Computed values

With GW (G₀W₀@PBE), we obtain for SnGeTeSe (space group Pm) a calculated energy band gap of 0.52 eV.
Calculations on TaNb5N6 (space group P-62m) with PBE (remark: doubtful: it includes the strain energy of another functional's geometry) yield a formation energy from the elements of -1.21 eV per atom.
With r2SCAN, we obtain for orthorhombic Ga1 In1 Sb2 (space group C222) a volume per atom of 25.6 Å^3/atom.
Calculations on half-Heusler ZrNiGe with mBJ yield an electron band mass of 0.65 m_0.
Calculations on orthorhombic Ag1 K2 P1 (space group Cmcm) with PBE+D3(BJ) yield a calculated energy band gap of 1.26 eV.
Calculations on VCrS4 (space group I-4) (1 + 1 superlattice) with PBE yield a maximum site-projected spin moment of 2.218 Bohr magnetons.
Calculations on orthorhombic Nb1 O8 Sc2 Ta1 (space group Pmmm) (1 + 1 superlattice) with SevenNet-0 (machine-learned potential) yield a volume per atom of 12.3 Å^3/atom.
Calculations on wurtzite AlSb (space group P63mc) with HSE06 yield a calculated energy band gap of 1.54 eV. When AlSb (phase not stated) is measured, the band gap is 1.6 eV (indirect, conduction minimum at X).
Calculations on tetragonal Se4 Sn1 Ti1 (space group I-4) with WC yield a reciprocal of the direction-averaged inverse hole effective mass of 0.691 m_0.
Calculations on trigonal tungsten sulfide selenide (space group P-3m1) (4 + 4 superlattice) with PBE+D3(BJ) yield a volume per atom of 18.6 Å^3/atom.
With PBE+D2, we obtain for a freestanding sheet of molybdenum(IV) selenide (two layers, parallel, Se over Se) an E_vac − E_CBM of 3.89 eV.
With PBE+D3(BJ), we obtain for a sheet of InTe a valence band maximum below the vacuum level of 5.47 eV.
Calculations on orthorhombic Co1 Mn1 Ni6 (space group Amm2) with r2SCAN+rVV10 yield a density of states within about 0.4 eV of the Fermi energy of 0.933 states/eV per atom, a DOS spin polarization near E_F of -66.11 % and a maximum site-projected spin moment of 3.422 Bohr magnetons.
Calculations on a sheet of BiSbSeTe2 (two layers, turned 180°, Te over Bi) with HSE06@PBE yield a calculated direct band gap of 0.801 eV.
Calculations on tetragonal Cu2 Mg2 Sb1 Sn1 (space group P-4m2) (1 + 1 superlattice) with PBEsol yield a formation energy from the elements of -0.25 eV per atom.
With SevenNet-0 (machine-learned potential), we obtain for tetragonal Cd2 Mg1 O4 Zn1 (space group P-4m2) (1 + 1 superlattice) a formation energy from the elements of -1.53 eV per atom.